{"compound": "ScPt2Ga", "space_group": "Pnma", "method": "DFT-r2SCAN", "D_calc [g cm⁻³]": 12.48, "E_hull (compound itself excluded from the hull) [meV atom⁻¹]": 67, "crystal binding energy relative to isolated atoms [eV atom⁻¹]": 5.60, "D(E_F) [per eV per atom]": 0.50}
{"compound": "TaFeP", "space_group": "#189", "method": "DFT-r2SCAN", "D_calc [g cm⁻³]": 11.57, "E_hull (compound itself excluded from the hull) [meV atom⁻¹]": 83, "crystal binding energy relative to isolated atoms [eV atom⁻¹]": 5.98, "D(E_F) [per eV per atom]": 0.51}
{"compound": "Cu₅ZnO₈", "space_group": "#119", "method": "DFT-r2SCAN", "D_calc [g cm⁻³]": 6.06, "crystal binding energy relative to isolated atoms [eV atom⁻¹]": 3.90}
{"compound": "RbAuF2", "space_group": "R-3m", "method": "DFT-r2SCAN", "D_calc [g cm⁻³]": 5.13, "E_hull (compound itself excluded from the hull) [meV atom⁻¹]": 100, "crystal binding energy relative to isolated atoms [eV atom⁻¹]": 3.29}
{"compound": "Rb₂SbBrCl₄", "space_group": "#5", "method": "r2SCAN+rVV10", "D_calc [g cm⁻³]": 3.14, "E_hull (compound itself excluded from the hull) [meV atom⁻¹]": 53, "crystal binding energy relative to isolated atoms [eV atom⁻¹]": 3.00}
{"compound": "CrVO4", "space_group": "I41md", "method": "r2SCAN+U+rVV10", "D_calc [g cm⁻³]": 4.76, "E_hull (compound itself excluded from the hull) [meV atom⁻¹]": 30}
{"compound": "Y₂Be₄O₇", "space_group": "#81", "method": "DFT-r2SCAN", "D_calc [g cm⁻³]": 4.06, "E_hull (compound itself excluded from the hull) [meV atom⁻¹]": 249, "crystal binding energy relative to isolated atoms [eV atom⁻¹]": 6.40}
{"compound": "TbYCl₆", "space_group": "#174", "method": "vdW-DF-cx", "D_calc [g cm⁻³]": 4.14, "E_hull (compound itself excluded from the hull) [meV atom⁻¹]": -11}
{"compound": "BiMnF₈", "space_group": "#12", "method": "r2SCAN+U", "D_calc [g cm⁻³]": 4.95, "E_hull (compound itself excluded from the hull) [meV atom⁻¹]": 77}
{"compound": "LiInSi₂O₆ pyroxene", "method": "DFT-r2SCAN", "D_calc [g cm⁻³]": 4.03, "E_hull (compound itself excluded from the hull) [meV atom⁻¹]": 0, "crystal binding energy relative to isolated atoms [eV atom⁻¹]": 5.69}
{"compound": "CoGaS₂Cl", "space_group": "#21", "method": "DFT-r2SCAN", "D_calc [g cm⁻³]": 3.52, "E_hull (compound itself excluded from the hull) [meV atom⁻¹]": 31, "crystal binding energy relative to isolated atoms [eV atom⁻¹]": 3.77}
{"compound": "V3BeN", "space_group": "Cmcm", "method": "DFT-r2SCAN", "D_calc [g cm⁻³]": 5.60, "E_hull (compound itself excluded from the hull) [meV atom⁻¹]": -18, "crystal binding energy relative to isolated atoms [eV atom⁻¹]": 5.27, "D(E_F) [per eV per atom]": 0.47}
{"compound": "IrTe₂Cl", "space_group": "#14", "method": "r2SCAN+rVV10", "D_calc [g cm⁻³]": 7.99, "E_hull (compound itself excluded from the hull) [meV atom⁻¹]": 21, "crystal binding energy relative to isolated atoms [eV atom⁻¹]": 4.01}
{"compound": "La3CBi", "space_group": "Pm-3m", "method": "DFT-r2SCAN", "D_calc [g cm⁻³]": 7.43, "crystal binding energy relative to isolated atoms [eV atom⁻¹]": 4.98, "D(E_F) [per eV per atom]": 0.74}
{"compound": "ScMgTl", "space_group": "P63/mmc", "method": "DFT-r2SCAN", "D_calc [g cm⁻³]": 6.80, "E_hull (compound itself excluded from the hull) [meV atom⁻¹]": 18, "crystal binding energy relative to isolated atoms [eV atom⁻¹]": 2.88, "D(E_F) [per eV per atom]": 0.57}
{"compound": "TlMnCl₄", "space_group": "#148", "method": "r2SCAN+U+rVV10", "D_calc [g cm⁻³]": 4.23}
{"compound": "Cu(OH)F", "space_group": "Pc", "method": "r2SCAN+rVV10", "D_calc [g cm⁻³]": 4.63, "crystal binding energy relative to isolated atoms [eV atom⁻¹]": 3.86}
{"compound": "CsLiWO4", "space_group": "I-4", "method": "DFT-PBE", "D_calc [g cm⁻³]": 4.03, "E_hull (compound itself excluded from the hull) [meV atom⁻¹]": 65, "crystal binding energy relative to isolated atoms [eV atom⁻¹]": 5.55}
{"compound": "Cr(IO₃)₃", "space_group": "#173", "method": "r2SCAN+rVV10", "D_calc [g cm⁻³]": 5.21, "E_hull (compound itself excluded from the hull) [meV atom⁻¹]": -24, "crystal binding energy relative to isolated atoms [eV atom⁻¹]": 3.36}
{"compound": "ZrV₂Be₂B₂", "space_group": "#65", "method": "DFT-r2SCAN", "D_calc [g cm⁻³]": 5.12, "E_hull (compound itself excluded from the hull) [meV atom⁻¹]": 131, "crystal binding energy relative to isolated atoms [eV atom⁻¹]": 5.49, "D(E_F) [per eV per atom]": 0.53}
{"compound": "CsTiBO₄", "space_group": "#186", "method": "DFT-r2SCAN", "D_calc [g cm⁻³]": 3.92, "E_hull (compound itself excluded from the hull) [meV atom⁻¹]": 44, "crystal binding energy relative to isolated atoms [eV atom⁻¹]": 6.07}
{"compound": "CaIn₂Te₄", "space_group": "#97", "method": "r2SCAN+rVV10", "D_calc [g cm⁻³]": 5.49, "E_hull (compound itself excluded from the hull) [meV atom⁻¹]": 60, "crystal binding energy relative to isolated atoms [eV atom⁻¹]": 3.29}
{"compound": "BaSn(SO₄)₂", "space_group": "#1", "system": "spin polarisation off", "method": "DFT-PBE", "D_calc [g cm⁻³]": 3.93, "crystal binding energy relative to isolated atoms [eV atom⁻¹]": 4.79}
{"compound": "ZrFeH₃", "space_group": "#63", "method": "DFT-r2SCAN", "D_calc [g cm⁻³]": 6.20, "E_hull (compound itself excluded from the hull) [meV atom⁻¹]": 24, "crystal binding energy relative to isolated atoms [eV atom⁻¹]": 3.83, "D(E_F) [per eV per atom]": 0.25}
{"compound": "MnFeIr₄", "space_group": "#99", "method": "DFT-r2SCAN", "D_calc [g cm⁻³]": 17.78, "crystal binding energy relative to isolated atoms [eV atom⁻¹]": 6.25, "D(E_F) [per eV per atom]": 0.728}
{"compound": "PaCl4F", "space_group": "P-1", "method": "r2SCAN+rVV10", "D_calc [g cm⁻³]": 4.02, "E_hull (compound itself excluded from the hull) [meV atom⁻¹]": 0, "crystal binding energy relative to isolated atoms [eV atom⁻¹]": 4.70}
{"compound": "SrAcAsTe", "space_group": "#129", "method": "r2SCAN+rVV10", "D_calc [g cm⁻³]": 6.17, "E_hull (compound itself excluded from the hull) [meV atom⁻¹]": 32, "crystal binding energy relative to isolated atoms [eV atom⁻¹]": 4.71}
{"compound": "V₃AsN", "space_group": "#63", "method": "r2SCAN+rVV10", "D_calc [g cm⁻³]": 6.69, "E_hull (compound itself excluded from the hull) [meV atom⁻¹]": 56, "crystal binding energy relative to isolated atoms [eV atom⁻¹]": 5.43, "D(E_F) [per eV per atom]": 0.61}
{"compound": "Cs₂CdSn", "space_group": "#63", "method": "r2SCAN+rVV10", "D_calc [g cm⁻³]": 4.59, "crystal binding energy relative to isolated atoms [eV atom⁻¹]": 1.90}
{"compound": "Sr2MnOsO6", "space_group": "I4/m", "method": "DFT-r2SCAN", "D_calc [g cm⁻³]": 7.08, "crystal binding energy relative to isolated atoms [eV atom⁻¹]": 5.53, "D(E_F) [per eV per atom]": 0.092}
{"compound": "YbMnB4", "space_group": "Cmmm", "method": "DFT-r2SCAN", "D_calc [g cm⁻³]": 8.00, "E_hull (compound itself excluded from the hull) [meV atom⁻¹]": -81, "crystal binding energy relative to isolated atoms [eV atom⁻¹]": 5.61, "D(E_F) [per eV per atom]": 0.14}
{"compound": "LiTi₂Pt₃As₃", "space_group": "#44", "method": "DFT-r2SCAN", "D_calc [g cm⁻³]": 9.62, "E_hull (compound itself excluded from the hull) [meV atom⁻¹]": -29, "crystal binding energy relative to isolated atoms [eV atom⁻¹]": 4.96}